Simulation summary

We ran DFT (LDA) on a free-standing 2D crystal of Hf₂TaSe₆ and found that its work function is 5.2 eV.

We ran DFT-HSE06 on a neutral Si-on-Sn antisite (site 2 of 2) in Sn2Si5CGe6 in P1 (28-atom cell) and found that its calculated E_gap (HOMO-LUMO) is 0.125 eV.

We ran DFT-r2SCAN on a neutral Br vacancy in Tl₂PtCl₅Br in I4mm (36-atom supercell, referenced to the pure elements) and found that its formation enthalpy is 1.5 eV.

We ran r2SCAN+rVV10 on the (11-20) surface of RbIrPoO6 in P312 (5.5 Å film) and found that its largest on-site spin moment is 0.438 μB.

We ran EV93 on Ba3Lu2O6 in I4/mmm and found that its conduction-band effective mass is 1.20 m_0.

We ran DFT-r2SCAN on YHfN₂ in R-3m and found that its formation enthalpy is -2.0 eV per atom.

We ran DFT-PBEsol on the (11-20) facet of ordered Mg₀.₂Cd₀.₈S in R3m (6.2 Å slab) and found that its E_vac − E_CBM is 4.0 eV.

We ran DFT-PBEsol on S substituting for P (site 2 of 5) in In6AlP5Sb2 in R3m (20% S) (remark: doubtful) and found that its total spin moment ms of the cell is 0.102 μB and its largest on-site spin moment is 0.034 μB.